Calculated properties

Compound, System, Functional, Remark, "Relative electronic energy of TS2 (Si–O bond forming, separated reactants = 0) [kJ/mol]"
"aqueous reaction Si(OH)3-CH3 + H2O (Si–C cleavage, low-k organosilicate cluster model)", "6 further explicit H2O molecules, in water alone, dissociative path", ωB97M-V/SMD//B3LYP-D4, "this method missed its lab check; no saddle was found, so a constrained structure stands in for it", 93.7